With PBEsol+D3, we obtain for a free-standing 2D crystal of 1T-SnSe2 (1 layer) an ionization potential of 5.94 eV.